Simulation summary

When TiNbIn (space group C2/m) is calculated with DFT-r2SCAN, the 450 nm reflectance is 52 %, the 550 nm reflectance is 53 %, the 633 nm reflectance is 52 % and the 650 nm reflectance is 52 %.

We ran DFT-HSE06 on CeOSe (space group P4/nmm) and found that its computed lowest direct bandgap is 0.57 eV, its computed Eg (with SOC) is 0.33 eV and its computed minimum direct band gap with spin-orbit coupling is 0.36 eV.

We ran DFT-r2SCAN on NiRh3B2 (space group C2/m) and found that its width of the hyperbolic frequency range is 0.00 eV and its absorptive part ε2 of the interband dielectric function averaged from 800 to 2500 nm is 44.

We ran DFT-r2SCAN on Ti3Ta2Nb3 (space group Immm) and found that its mean atomic volume is 18 Å^3/atom.

When Rb2CrSnCl6 (space group C2/m) is calculated with r2SCAN+U+rVV10, the nearest-neighbour Cr–Cl distance is 2.42 Å, the nearest-neighbour Sn–Cl distance is 2.76 Å and the nearest-neighbour Rb–Cl distance is 3.27 Å.

When PdAgAl2 (space group Fm-3m) is calculated with DFT-r2SCAN, the optical absorption per unit volume of a small spherical particle in water between 400 and 700 nm is 16 μm²/μm³ and the optical absorption per unit volume of a small spherical particle in water between 700 and 1350 nm is 8.2 μm²/μm³.

When Na3Pu2HfSe6 (space group C2/m) is calculated with r2SCAN+rVV10, the mean net atomic charge of Na from Bader analysis is 0.86 e, the mean net atomic charge of Pu from Bader analysis is 1.61 e, the mean net atomic charge of Hf from Bader analysis is 2.07 e and the mean net atomic charge of Se from Bader analysis is -1.31 e.

We ran DFT-r2SCAN on Sc2TiCo3 (space group Cmmm) and found that its ε2^inter(0.5 eV) is 12, its ε2^inter(0.75 eV) is 6.5, its ε2^inter(1 eV) is 11, its ε2^inter(1.25 eV) is 14, its ε2^inter(1.5 eV) is 15 and its ε2^inter(2 eV) is 18.

When CaNi2H6 (space group P6/mmm) is calculated with DFT-r2SCAN, the absorptive part ε2 of the interband dielectric function averaged from 800 to 2500 nm is 8.0.

We ran r2SCAN+U on Fr2CrF5 (space group P4/mmm) and found that its me* (∥ ab) is 46 m_0 and its conduction-band effective mass along c is 0.59 m_0.

We ran DFT-r2SCAN on SrScO(BO3) (space group Pnma) and found that its B/G ratio is 2.62, its vl is 6.81 km s⁻¹, its transverse speed of sound is 3.42 km s⁻¹, its mean acoustic wave velocity is 3.84 km s⁻¹, its Debye temperature θD is 492 K and its minimum lattice contribution to the thermal conductivity is 1.4 W m⁻¹ K⁻¹.

We ran r2SCAN shifted to the HSE06 gap on CaPd(BO3)2 (space group R-3) and found that its direct absorption onset at α = 1 μm⁻¹ is 3.55 eV, its computed offset of the absorption onset above the band gap is 0.12 eV, its direct absorption onset at α = 10 μm⁻¹ is 3.61 eV, its linear absorption coefficient (direct transitions, 589 nm) is 0.00 per μm and its ideal PCE at 0.5 μm absorber thickness (direct transitions only) is 1.0 %.